Within PBEsol, tetragonal Ti2Si in I4/mmm, No. 139 is found to have an average volume per atom of 15 A^3/atom.